DFT results

Neutral interstitial N (N_i) in Pd9VTa2 (space group P4/mmm) (24-atom cell) was studied in DFT (r2SCAN) (remark: not the ground state; doubtful: the average over energy may be far from the value at the Fermi level itself, and can even change the other way), where its density of states within about 0.4 eV of the Fermi level equals 0.559 states/eV per atom.
BiUTe (space group P4/nmm) was studied in DFT (r2SCAN), where its density of states within about 0.4 eV of the Fermi level equals 0.917 states/eV per atom, its spin polarisation near the Fermi level equals 84.02 % and its largest spin moment on one atom equals 2.752 μB.
A neutral Fe monovacancy (VFe) in Ir2Fe (space group P21/m) (24-atom cell) was studied in DFT (r2SCAN), where its density of states within about 0.4 eV of the Fermi level equals 0.847 states/eV per atom, its spin polarisation near the Fermi level equals 0.99 %, its net spin moment of the cell equals 2.673 μB and its largest spin moment on one atom equals 3.049 μB.
Within DFT (PBEsol), Hf substituting for Zr in K2ZrTaO6 (space group Fm-3m) (1 in 4) is found to have a density of states within about 0.4 eV of the Fermi level of 0.485 states/eV per atom.